Calculated properties

* La$_2$Pt$_4$InAl$_3$ [P$\bar{4}$m2]: r²SCAN ε$_1$ at 633 nm -5.9, dielectric loss factor ε″ at 633 nm wavelength 12
* La$_2$RhAgBi$_4$ [P$\bar{4}$m2]: r2SCAN+rVV10 ε$_1$ at 633 nm -0.37, dielectric loss factor ε″ at 633 nm wavelength 14
* SrLaPt$_{10}$ [Pmmm]: r²SCAN ε$_1$ at 633 nm -8.0, dielectric loss factor ε″ at 633 nm wavelength 25
* LaScSn [I4/mmm]: r²SCAN ε$_1$ at 633 nm 2.5, dielectric loss factor ε″ at 633 nm wavelength 16
* Hf$_2$TaFe [P4/mmm]: r²SCAN ε$_1$ at 633 nm -3.6, dielectric loss factor ε″ at 633 nm wavelength 21
* Hf$_4$GaAlC$_2$ [P$\bar{6}$m2]: r²SCAN ε$_1$ at 633 nm 0.98, dielectric loss factor ε″ at 633 nm wavelength 17
* CoNiCuGa [F-43m]: r²SCAN ε$_1$ at 633 nm -11, dielectric loss factor ε″ at 633 nm wavelength 15
* In$_6$SnBi$_2$ [Amm2]: r2SCAN+rVV10 ε$_1$ at 633 nm -24, dielectric loss factor ε″ at 633 nm wavelength 33
* LiIrPt$_2$ [Cmmm]: r²SCAN ε$_1$ at 633 nm -21, dielectric loss factor ε″ at 633 nm wavelength 22
* MgPd$_2$In$_2$ [P4/mbm]: r²SCAN ε$_1$ at 633 nm -6.3, dielectric loss factor ε″ at 633 nm wavelength 28
* La$_4$AsS$_3$ [Pm$\bar{3}$m]: r2SCAN+rVV10 ε$_1$ at 633 nm 0.81, dielectric loss factor ε″ at 633 nm wavelength 1.9
* Sc$_2$MgSiC [P4/mmm]: r²SCAN ε$_1$ at 633 nm 12, dielectric loss factor ε″ at 633 nm wavelength 16
* Ca3Ge2Si2 [C2/m]: r²SCAN ε$_1$ at 633 nm 7.1, dielectric loss factor ε″ at 633 nm wavelength 12
* K$_3$Y$_2$HfS$_6$ [C2/m]: r²SCAN ε$_1$ at 633 nm 4.2, dielectric loss factor ε″ at 633 nm wavelength 0.29
* Sr$_2$Mg$_6$Sn$_3$ [P$\bar{6}$2m]: r²SCAN ε$_1$ at 633 nm 10, dielectric loss factor ε″ at 633 nm wavelength 22
* CsCl-type PrMg: r²SCAN ε$_1$ at 633 nm -6.6, dielectric loss factor ε″ at 633 nm wavelength 24
* HfZr$_3$Bi$_2$ [Cmmm]: r²SCAN ε$_1$ at 633 nm -0.41, dielectric loss factor ε″ at 633 nm wavelength 20
* MgTiCu4Al2 [P4/mmm]: r²SCAN ε$_1$ at 633 nm 0.36, dielectric loss factor ε″ at 633 nm wavelength 18
* GaHfS [P4/nmm]: r²SCAN ε$_1$ at 633 nm 5.8, dielectric loss factor ε″ at 633 nm wavelength 10
* ScZrGe [P4/nmm]: r²SCAN ε$_1$ at 633 nm 8.2, dielectric loss factor ε″ at 633 nm wavelength 20
* Ca$_3$Cu$_4$Ga$_4$ [I$\bar{4}$3m]: r²SCAN ε$_1$ at 633 nm -5.5, dielectric loss factor ε″ at 633 nm wavelength 19
* Ac2AgIn3 [Cm]: r²SCAN ε$_1$ at 633 nm 2.4, dielectric loss factor ε″ at 633 nm wavelength 21
* Ti$_5$CN$_4$ [R$\bar{3}$m]: r²SCAN ε$_1$ at 633 nm -3.9, dielectric loss factor ε″ at 633 nm wavelength 3.3
* Mg3Ir3Ga2 [Immm]: r²SCAN ε$_1$ at 633 nm -2.9, dielectric loss factor ε″ at 633 nm wavelength 13
* Nb$_6$NiRh [Pm$\bar{3}$]: r²SCAN ε$_1$ at 633 nm -6.0, dielectric loss factor ε″ at 633 nm wavelength 38
* ScZr3Ti2 [P-62m]: r²SCAN ε$_1$ at 633 nm 1.3, dielectric loss factor ε″ at 633 nm wavelength 25
* Sc5InGa4 [P4/mmm]: r²SCAN ε$_1$ at 633 nm -1.2, dielectric loss factor ε″ at 633 nm wavelength 25
* Sr$_2$NiZn$_6$ [P$\bar{3}$m1]: r²SCAN ε$_1$ at 633 nm -14, dielectric loss factor ε″ at 633 nm wavelength 16
* U$_2$Co$_2$Al [P4/mbm]: r²SCAN ε$_1$ at 633 nm -0.84, dielectric loss factor ε″ at 633 nm wavelength 33
* Sr$_2$Ca$_3$Ga$_5$Si$_5$ [P$\bar{6}$m2]: r²SCAN ε$_1$ at 633 nm 11, dielectric loss factor ε″ at 633 nm wavelength 7.5
* La$_3$Ir$_7$Cu$_2$ [R$\bar{3}$m]: r²SCAN ε$_1$ at 633 nm -9.3, dielectric loss factor ε″ at 633 nm wavelength 28
* Y$_4$SbTe$_7$ [P$\bar{4}$m2]: r2SCAN+rVV10 ε$_1$ at 633 nm 5.7, dielectric loss factor ε″ at 633 nm wavelength 4.5